First-principles data

Formula, Case, Method, Remark, Minimum bond distance r_min(Si–Co) [angstrom], Longest Si-Co bond distance [angstrom], Bond distance R(Si–Si) [angstrom], Si(surface)-F(adsorbate) bond distance [angstrom]
clean CoSi₂(111) with the surface stacking sequence Si/Co/Si, "surface Si atom (bonded to 3 Co and 2 Si, and to F of the adsorbate; 0.3 Å below the adsorbate-free surface's top heavy atom; one of 2 alike) beside intact adsorbed MoF6, adsorbate coverage of 0.91 per nm²", r2SCAN+rVV10, "partly dissociated, with a bond stretched by over 18%; at best metastable, as a reacted form is lower", 2.29, 2.39, 2.48, 1.69